Simulation summary

Crystal  Space group  Case  Method  Remark  Result
4H-silicon carbide  -  (Si_{C}–V_{C}) defect complex, first defect on the hexagonal (h) and second on the cubic (k) C site, net magnetic moment 0 μB when the charge is 0 and 1 μB when it is -1  DD-r²SCAN  such values missed their lab check  vertical optical emission energy, conduction band to defect, charge 0 before capture 0.14 eV; Franck-Condon photoionization energy for electron release from charge -1 1.22 eV; vertical transition energy for radiative hole capture, initial charge state -1 2.28 eV; vertical photoionization energy for hole emission from charge state 0 3.37 eV
diffusion of the pair of substitutional P and a vacancy on Si sites along the (211) twin boundary in C11b WSi2  -  -  RPBE  not checked against measurements  E_m along [1-20] 1.20 eV; E_m along [21-5] 1.33 eV; lowest activation energy for migration along the boundary minus that in the bulk 0.31 eV
complex between the products WBr3F2 and HBr of the gas-phase WBr4F + HF protolysis  -  calculated as a doublet  ωB97X-D3(BJ)  -  tungsten–bromine distance for the bond that the reaction cleaves 2.78 Å; tungsten-bromine bond order from Mayer analysis for the bond that the reaction breaks 0.36; hydrogen–fluorine distance for the bond that the reaction cleaves 3.45 Å; hydrogen-fluorine bond order from Mayer analysis for the bond that the reaction breaks 0.00; W–F distance (bond formed in the reaction) 1.83 Å; MBO of the W–F bond that forms in the reaction 1.09
dissociation of adsorbed Co(CO)4 into adsorbed Co(CO)3 and CO on the Co/Si-terminated CoSi(100) surface already bearing 3.4 CO per nm²  -  simulation cell of 1.17 nm² in the surface plane  rev-vdW-DF2  this method missed its lab check on clean surfaces' barriers; it may split as it lands; only an estimate, as no saddle converged  barrier height from the adsorbed reactant to the transition state 0.09 eV
ferroelectric Pca2_1 Hf0.5Zr0.5O2(001) film sandwiched between Mo(110) electrodes under short-circuit conditions  -  8 cation planes thick, ordered alloy, bcc Mo strained to fit the film, abrupt single-domain model, polarization counted from cubic fluorite, with W in place of the metal of the electrode's first plane at its top interface, polarized toward the top interface, planes counted from the interface that the polarization points away from  r²SCAN+rVV10  not checked against measurements  N(E_F) in cation plane 1 0.095 per eV per cation; N(E_F) in cation plane 2 0.0055 per eV per cation; N(E_F) in cation plane 3 0.00027 per eV per cation; N(E_F) in cation plane 4 2.3e-05 per eV per cation; N(E_F) in cation plane 5 4.8e-05 per eV per cation; N(E_F) in cation plane 6 0.00063 per eV per cation
SiHI2 adsorbed on the (010) surface of ScSi with mixed Sc/Si termination (lattice parameters c < a < b)  -  -  rev-vdW-DF2  this method missed its lab check; some starts fell apart, so it may be short-lived  E_form (ref. HI(g), SiH4(g), H2(g)) -3.90 eV
amorphous SiO2 with 4.1 OH/nm²  -  band of the bend of OH bonded to Si (mixed with the motion of the slab's own bonds; the lower in wavenumber of 2 such; one mode per cell) at the reacting site before the step O-H* + SiH2I2 → O-SiH2I* + HI, lateral cell size 1.5 nm²  DFT (PBEsol)  such values missed their lab check in r2SCAN+rVV10; one small patch, and a learned potential made the glass; less sure, as it couples to atoms that were held  ω_harm 812 cm⁻¹
bare Al(111) surface  -  ordered monolayer of the thiol C11H24S (R-SH → RS* + ½ H2, R = undecyl), 2-molecule cell, 4.15 molecules/nm²  r²SCAN+rVV10 on rev-vdW-DF2 geometries  this kind of calculation missed its lab check; such changes were mostly too negative; a thicker slab binds a little more weakly  ΔWF upon coating -0.91 eV
a-In–Ga–Zn–O with cation ratio In:Ga:Zn = 5:1:6  -  O atom (neighbours Ga at 2.07 Å (which has 4 O), In at 2.16 Å (4 O), In at 2.18 Å (5 O), Zn at 2.18 Å (5 O); 2.15 Å from the defect) at an O vacancy (charge 0; the missing O was bonded to 2 In and 1 Ga; nearest metals In at 1.6 Å, Ga at 1.7 Å, In at 2.4 Å, Zn at 3.3 Å and In at 3.6 Å), convolved with a 1 eV broadening function, energies calibrated on the observed peak of ZnO  LAK with a full core hole on r²SCAN geometries  such values missed their lab check; a learned potential made the glass; it may ionize in a larger cell  oxygen K-edge XAS onset (0.25 Mb cross-section threshold) 531.00 eV; center of mass of the O K-edge XAS spectrum between 528 and 548 eV 538.13 eV; O K-edge XAS peak position (1st of 4 peaks) 532.4 eV; O K-edge absorption peak energy (2nd of 4 peaks) 537.3 eV; energy of the 3rd of 4 absorption maxima at the oxygen K edge 541.6 eV; location of the 4th of 4 maxima in the O K-edge absorption cross-section 546.3 eV
short-circuited TiN(111)/Pca2_1-Hf0.5Zr0.5O2(001)/TiN(111) heterostructure with each electrode terminated by its Ti plane  -  8 cation planes thick, ordered alloy, rock-salt TiN strained to fit the film, single domain, polarization counted from cubic fluorite, with Si in place of all the outermost cations at its top interface, polarized away from the top interface  PBEsol with a finer k-mesh on r²SCAN+rVV10 geometries  the same calculation in HSE06 missed its lab check; an interface reacted; the film became distorted at an interface  electron barrier height for polarization directed away from the interface 1.37 eV; electron SBH at the interface on the head side of the polarization vector 0.24 eV; hole SBH at the interface on the tail side of the polarization vector 2.67 eV; hole barrier Φ_h at the interface with positive bound polarization charge 3.80 eV
HfSiO4  I41/amd  Cu on Hf's site  DD-RSH-CAM  this method missed its lab check  highest thermodynamically stable charge state 1 e; lower end of the stable charge-state range -3 e
Ir substituting for one Ti atom at a depth of 1.3 Å in Al-terminated Al3Ti(110)  -  -  BEEF-vdW on rescaled rev-vdW-DF2 geometries  the same calculation in rev-vdW-DF2 missed its lab check on pure metals  formation energy of substitutional Ir on the Ti site (referenced to the elemental solids) -0.34 eV; segregation energy ΔE_seg referenced to a like site 4.0 Å beneath the surface (negative values favour this site) 0.00 eV